Computed values

Q: What does finite-field PBEsol give for those unreacted N-H bonds that were held in place (11 per cell) around the step N-MoF5* + N2H4 → N-MoF4(NHNH2)* + HF (earlier: MoF6 binds at N-H and loses F as HF; one surface proton had also moved) on β-Si<sub>3</sub>N<sub>4</sub>(0001) surface terminated with 6.0 NH<sub>2</sub> and 6.0 NH per nm² (computational cell 1.5 nm² in area) (remark: not checked against measurements; each bond is taken as a local mode)?
A: The total infrared stretching intensity before the reaction step, polarised perpendicular to the surface is 129 km/mol.